DFT results

crystal	case	theory	remark	result
bilayer of GaSe-type GaInTe2 (Te-Ga-In-Te from the bottom) midway between AbbA BaaB and AbbA CbbC stacking	atomic planes listed from the bottom, A/B/C for anions and a/b/c for cations	rev-vdW-DF2	not checked against measurements; sensitive to the choice of valence shells	relative energy with respect to AbbA BaaB stacking 18.60 meV per unit cell; interlayer separation measured between the facing planes of atoms 3.470 Å
aluminum adatom on free-standing single-layer 1T-SnS2	-	r2SCAN+rVV10 with spin–orbit coupling	the adatom has sunk in, nearly as a split interstitial; such values missed their lab check	(2+/1+) defect level above the top of the valence band -0.17 eV; (2+/1+) defect level below the bottom of the conduction band 2.13 eV; (+2/+1) transition level referenced to vacuum -7.28 eV